Computed values

compound, functional, remark, log10 of the forward rate coefficient in s⁻¹ at 200 °C, log10 of the forward rate coefficient in s⁻¹ at 300 °C, log10 of the forward rate coefficient in s⁻¹ at 400 °C, "common logarithm of the rate constant of the back reaction in s⁻¹ per site, at 300 °C and unit coverages"
reaction CH₃CH₂CH₂CH₂* → CH₃CH₂CH₂CH* + H* on Si-terminated ZrSi₂(021) (axes c < a < b), harmonic transition-state theory on rev-vdW-DF2, this method missed its lab check on barriers, 3.4, 5.1, 6.4, 6.8